Calculated properties

compound	system	functional	remark	thermodynamic charge transition level ε(+2/+1) relative to the valence band maximum of monolayer WSe2 [eV]
O vacancy near the interface of amorphous Al2O3 on monolayer WSe2	4.8 Å into the amorphous Al2O3 from interface 1, at a site bonded to 3 Al	HISS	one site in one model; one charge is only metastable; includes a wider rearrangement of the stack; a lower structure may be missing; the same calculation in HSE06 missed its lab check	1.99